{"formula": "monoclinic zirconia", "case": "N(O)-F(O), charge +1, spin 1/2, on the O site with 3 Zr at a mean 2.09 Å and the O site with 3 Zr at a mean 2.09 Å, about C1 symmetry, nucleus: O with 3 Zr at 2.06 to 2.15 Å, 2.87 Å from the atom with the most spin", "xc": "DFT-HSE06", "remark": "this charge is never the stable one; the sign means little, as η is near 1", "oxygen-17 quadrupole coupling constant (QCC) [MHz]": -0.50, "EFG asymmetry parameter η": 0.95}
{"formula": "vacancy-compensated La-doped Pca2₁ ZrO2, La on 6.25% of cation sites and vacancies on 1.56% of O sites", "case": "lattice-matched to the polar phase's (001) plane under +3% biaxial strain, own minimum-energy orientation, cation disorder from a single Zr30La2O63 SQS", "xc": "DFT (LDA)", "remark": "not checked against measurements", "pseudocubic short-axis length [Å]": 4.941, "intermediate axis length of the pseudocubic unit cell [Å]": 5.193, "longest pseudocubic lattice parameter [Å]": 5.396}
{"formula": "Si-C cleavage by OH⁻(aq) in SiF3-CH2Si(OH)3 (cluster model for SiC or SiCO)", "case": "3 additional explicit H₂O, etchant at 1 mol L⁻¹, alternative pathway (associative) rather than the lowest found", "xc": "PBE0-D3(BJ)/SMD//B3LYP-D4", "remark": "this method missed its lab check", "effective activation Gibbs energy at 25 °C (maximum rise above the lowest preceding minimum, reactants included) [kJ mol⁻¹]": 138.6}
{"formula": "zirconium silicate", "sg": "No. 141", "case": "point defect Ru(Si)", "xc": "DFT-HSE06", "spectral width of the emission at T = 300 K (h⁺ capture, initial q = -1) [eV]": 0.69}
{"formula": "clean silver (111) surface", "case": "ordered monolayer of the sulfonic acid C12H26O3S (R-SO3H → RSO3* + ½ H2, R = dodecyl), coverage 4.63 molecules nm⁻², 1 per surface cell", "xc": "rev-vdW-DF2", "remark": "not checked against measurements", "reaction energy per molecule relative to the uncoated surface and gas-phase molecules (negative = favorable) [eV]": -1.73, "reaction energy per unit area relative to the uncoated surface and gas-phase molecules (negative = favorable) [eV/nm²]": -8.0, "φ (uncoated substrate) [eV]": 4.77}
{"formula": "gas-phase reaction Hf(CH3O)(MeCp)2(CH3) + cyclo[NHSiH2NHSiH2] → Hf(NHSiH2NHSiH2(cyclo[C(CH3)CHCHCHCH]))(CH3O)(MeCp)(CH3)", "case": "second reactant: a molecular model of a silazane ring of two Si; surface modeled: silicon nitride", "xc": "transition-state theory with Eckart tunneling on ωB97M-V//ωB97X-D3(BJ)", "remark": "not checked against measurements; another of the model's groups binds in the highest saddle, which may lie too low; a structure keeps a stray imaginary mode; part of the path wasn't followed, so the barrier may be higher", "log10 of the reaction efficiency k/k_coll at 100 °C in the high-pressure limit": -19.8, "log10 of the reaction efficiency k/k_coll at 200 °C in the high-pressure limit": -17.1, "log10 of the reaction efficiency k/k_coll at 300 °C in the high-pressure limit": -15.3, "log10 of the reaction efficiency k/k_coll at 400 °C in the high-pressure limit": -14.1}
{"formula": "Si(OH)-Si bond at a vertex of a ten-atom silicon cage with H caps, as on Si(111), under aqueous H2O2/HCl oxidation", "case": "3 further explicit H2O molecules, [etchant] 1 M, preassociated, alternative path, one-step oxidation pathway", "xc": "PBE0-D3(BJ)/SMD//B3LYP-D4", "remark": "this method missed its lab check", "effective activation Gibbs energy at 25 °C (maximum rise above the lowest preceding minimum, reactants included) [kJ mol⁻¹]": 115.2}
{"formula": "one calcium atom on an unsupported 1T-PtS2 monolayer with two sulfur vacancies, one on each side, at the closest possible distance", "xc": "r2SCAN+rVV10", "remark": "not checked against measurements; the empty opening is metastable", "trans-sheet penetration energy barrier measured from the as-landed position [eV]": 2.33}
{"formula": "intermediate in the aqueous cleavage of the Si-N bond of Si(NHSiH3)(NH2)2-NH2 (a cluster model of silicon nitride) by HF2⁻ with NH4⁺", "case": "3 further explicit waters, etchant at 1 mol/L, its parts already together, associative path; at this point: adduct", "xc": "ωB97M-V/SMD//B3LYP-D4", "WBI(Si–N_leaving)": 0.42, "charge of the central Si in Knizia's intrinsic atomic orbital scheme [e]": 1.77, "intrinsic atomic orbital (IAO) charge of the departing nitrogen [e]": -0.78, "Wiberg bond order of the new Si–F bond": 0.47}
{"formula": "bilayer MoGe2N4 with parallel layers, slid halfway from AbBcBbA BcCaCcB toward AbBcBbA CaAbAaC stacking", "case": "atomic planes listed from the bottom, A/B/C for anions and a/b/c for cations", "xc": "HSE06-D3(BJ) on r2SCAN+rVV10 geometries", "remark": "not checked against measurements; sensitive to the layer spacing, which this method didn't relax", "energy vs. the AbBcBbA BcCaCcB stacking [meV per unit cell]": 21.78}
{"formula": "(110) surface of aluminum, initially bare, with 1.1 chlorine atoms added per square nanometer", "case": "recoil ejection of AlCl from the surface, kick along the outward normal to the group fragment of 1 Al and 1 Cl as a whole, which has 7 Al-Al bonds to the surface and whose Al lies 2.15 Å below the highest atom, 0.90 nm² cell at 0 K", "xc": "r2SCAN molecular dynamics", "remark": "this method missed its lab check on differences between elements' cohesive energies; the threshold for a recoil of one of its atoms alone could be quite different", "Eth for recoil ejection [eV]": 2.65, "threshold recoil energy divided by the unrelaxed removal energy": 1.10}
{"formula": "unsupported orthorhombic GeO2(110) film (α-PbO2 type, Pbcn, 4 cation layers)", "case": "reference cell for hkl: 4.3 × 5.3 × 4.8 Å, adsorbate loading per face: 2 HF per 33 Å²", "xc": "LDA on r2SCAN+rVV10 geometries", "remark": "not checked against measurements", "surface energy (mean of both faces, relative to the crystal and free HF at 0 K) [J/m²]": -0.8, "energy relative to bulk rutile (P42/mnm) and isolated HF at 0 K [meV per cation]": -107.8, "relative energy of the corresponding bulk phase (bulk rutile, P42/mnm, taken as zero) [meV per cation]": 91.3, "[E(slab + n HF) − E(bare slab) − n E(HF)]/n [eV]": -2.361}